When a two-dimensional (2D) nanosheet of Ti3VTe8 (R-3m, rhombohedral) (1 layer) is calculated with rVV10, the formation enthalpy is -0.4 eV atom⁻¹.
When TiPdNiAu (I-4m2, tetragonal) is calculated with PET-OMat-S (machine-learned potential), the formation enthalpy is -0.5 eV atom⁻¹.
We ran rVV10 on VSCl (C2/m, monoclinic) and found that its formation enthalpy is -1.2 eV atom⁻¹.
We ran MACE-MPA-0 (machine-learned potential) on NbTa8 (I4/mmm) and found that its formation enthalpy is 0.0 eV atom⁻¹.